At the RPBE level, substitutional Pt in α-Al (remark: the same calculation in PBEsol missed its lab check) shows a trace of the relaxation volume tensor of -6.7 Å³, a strain derivative of the formation energy under tensile biaxial strain in the (111) plane of 34 meV/% and a strain coefficient of the formation energy for uniaxial stress along [100], tension positive of 9 meV/%.
According to DFT (r2SCAN), Ag on Al's site in θ-CuAl2 [I4/mcm] (remark: not checked against measurements) has a trace of the relaxation volume tensor of 1.7 Å³, a strain derivative of the formation energy under tensile biaxial strain in the (001) plane of -59 meV/% and a strain coefficient of the formation energy for uniaxial stress along [100], tension positive of -19 meV/%.
At the DFT (r2SCAN) level, Mo on Rh's site next to a vacancy of Rh in Rh [Fm-3m] (in the lowest form on its migration path) (remark: the same calculation in PBEsol missed its lab check) shows a trace of the relaxation volume tensor of -3.4 Å³.
At the DFT (r2SCAN) level, Ti on Al's site in Ru2Al3 [I4/mmm] (the 2a Al site) shows a relaxation volume in a 245-site supercell of 2.3 Å³, a nearest defect atom–Ru distance of 2.66 Å and a Bader charge on the Ti point-defect atom of 1.50 e.
At the hybrid DFT (HSE06) level, an interstitial H atom paired with an O vacancy defect in zircon-type HfSiO4 (in its lowest form at each charge) (remark: not checked against measurements) shows a relaxation volume in charge state -3 with the Fermi level at the valence band maximum of 5.3 Å³, a defect relaxation volume in charge state -3 at EF = E_CBM of -6.5 Å³, a linear strain dependence of the formation energy under in-plane biaxial tension on (001), defect charge -3, Fermi level pinned at the valence band edge of -27 meV/%, a strain sensitivity of the defect formation energy under [100] uniaxial tensile stress, signed minimum over orientations (q = -3, Fermi level at VBM) of -45 meV/% and a maximum strain derivative of the defect formation energy over orientations, uniaxial tension along [100], charge state -3, Fermi level at the VBM of 19 meV/%.
According to DFT (r2SCAN), W replacing Al in α-Al2O3 [#167] (in its lowest form at each charge) (remark: not checked against measurements) has a relaxation volume in charge state +2 with the Fermi level at the valence band maximum of 9.7 Å³ and a defect relaxation volume in charge state +2 at EF = E_CBM of 25.6 Å³.
According to DFT (r2SCAN), an interstitial C atom in zinc-blende SiGe (an ordered alloy, in its lowest form at each charge) (remark: not checked against measurements) has a relaxation volume in charge state +1 with the Fermi level at the valence band maximum of 11.2 Å³, a defect relaxation volume in charge state +1 at EF = E_CBM of 8.4 Å³, a (dE_f/dε_∥)_min over orientations, (001) biaxial strain, tension positive, q = +1, EF = E_VBM of -153 meV/%, a biaxial strain coefficient of the defect formation energy ((001) plane, tensile positive), highest value over all orientations, charge state +1, Fermi energy at the valence-band edge of 76 meV/%, a strain sensitivity of the defect formation energy under [110] uniaxial tensile stress, signed minimum over orientations (q = +1, Fermi level at VBM) of -74 meV/% and a maximum strain derivative of the defect formation energy over orientations, uniaxial tension along [110], charge state +1, Fermi level at the VBM of 93 meV/%.
According to DFT (r2SCAN), Al replacing Y in cubic Y2O3 [#206] (in its lowest form at each charge) (remark: not checked against measurements) has a relaxation volume in charge state +1 with the Fermi level at the valence band maximum of -11.7 Å³ and a defect relaxation volume in charge state +1 at EF = E_CBM of -7.4 Å³.